When Ti3Zn2CuGa6 (C2/m) is calculated with LDA (remark: doubtful: it includes the strain energy of another functional's geometry), the mixing energy relative to TiZnGa$_{2}$ and TiCuGa$_{2}$ in the P4/mmm structure is -9.536 meV per atom.